Computed values

| crystal | symmetry | system | functional | remark | result |
|---|---|---|---|---|---|
| Hf2PS2Cl | #6 | sheet, 4 layers | rev-vdW-DF2 | doubtful | ionization energy 5.6 eV |
| rock-salt NiO | - | (001) surface, 8.4 Å film | PBE | not the ground state | net magnetic moment 0.9 μB/atom |
| Ga2S2Se | #9 | - | PBE | - | formation energy -0.7 eV/atom |
| L12 Pt3Pd | - | - | PBE | - | density 18.53 g/cm³; mean distance to the nearest neighbour 2.798 Å; lattice constant a 3.957 Å; mean distance from Pt to its 12 nearest neighbours 2.798 Å; mean distance from Pd to its 12 nearest neighbours 2.798 Å |